{"compound": "Mg3Cd2Zn3O8", "space_group": "Cm", "system": "at 6 GPa", "method": "DFT-r2SCAN", "mean atomic volume [Å³ per atom]": 12}
{"compound": "BaZnSb2", "space_group": "P4/nmm", "system": "+2.4% biaxial strain in the (001) plane", "method": "rev-vdW-DF2", "E(ε) − E(0) [meV/atom]": 8.501, "average in-plane stress (tensile positive) [GPa]": 1.704}
{"compound": "Rh2GaAs", "space_group": "Pmc21", "method": "DFT-r2SCAN", "mean atomic volume [Å³ per atom]": 15}
{"compound": "Y2Sc3GaN6", "space_group": "Pm", "method": "DFT-PBEsol", "computed smallest valence-to-conduction band gap at the same k-point [eV]": 0.213}
{"compound": "HfTaCr2C4", "space_group": "R-3m", "method": "PET-OMat-S (machine-learned potential)", "formation enthalpy [eV per atom]": -0.3}
{"compound": "YAuZn2Ge", "space_group": "I4mm", "method": "PET-OMat-S (machine-learned potential)", "elastic stiffness c44 [GPa]": 37.55, "Poisson's ratio from the Hill-averaged bulk and shear moduli": 0.307, "longitudinal wave velocity of the polycrystalline aggregate [km s⁻¹]": 4.002, "polycrystalline transverse sound velocity [km s⁻¹]": 2.113, "θD from the mean sound velocity [K]": 262.6}
{"compound": "CaPdO3", "space_group": "P6_3mc", "method": "DFT-HSE06", "mean atomic volume [Å³ per atom]": 14}
{"compound": "Ca2AuO2Cl", "space_group": "R-3m", "system": "+1% biaxial strain in the (0001) plane", "method": "DFT-HSE06", "lattice constant a [angstrom]": 3.801, "unit-cell parameter c [angstrom]": 27.79, "mass density [g/cm3]": 4.937, "mean NN distance [angstrom]": 2.261, "smallest first-neighbour distance of calcium [angstrom]": 2.265, "longest Ca–X distance (X = first-shell neighbor) [angstrom]": 2.265}